O interstitial in a metal–insulator–metal stack of amorphous ZrO2 with Pt(111) electrodes, interface 2, 0.9 Å from the electrode's surface plane, 9.9×10¹³ /cm² by HSE06 (remark: one site in one model; run without spin) -> number of Bader electrons that the electrode gains from the defect -0.90, Bader charge of the O atom -0.97 e
monoclinic hafnium oxide, point defect C_i, charge -1, spin 1/2, about C1 symmetry, nucleus: O with 1 C at 1.43 Å and 3 Hf at 2.10 to 2.28 Å, 1.43 Å from the atom with the most spin by HSE06 (remark: this charge is never the stable one) -> principal ¹⁷O hyperfine value (smallest in size) 7.79 MHz, principal ¹⁷O hyperfine value (middle in size) 9.04 MHz, principal ¹⁷O hyperfine value (largest in size) -64.8 MHz, core-polarization part of the isotropic ¹⁷O hyperfine coupling 20.0 MHz
hexagonal gallium nitride, point defect Ge_N, M_tot = 2 μ_B at q = +1, M_tot = 1 μ_B at q = 0 by HSE06 -> transition level above valence band (+1/0) 1.33 eV, transition level below conduction band (+1/0) 1.88 eV
N on O's site in amorphous In-Ga-Zn oxide (In:Ga:Zn = 4:2:3), at an O site originally bonded to Ga at 1.88 Å, Zn at 2.05 Å, Zn at 2.06 Å, In at 2.41 Å by HSE06 (remark: a learned potential made the glass; not checked against measurements, and a related check on crystals missed; the RPA puts such levels lower in energy; one site in one model) -> transition level below conduction band (+1/-1) 1.11 eV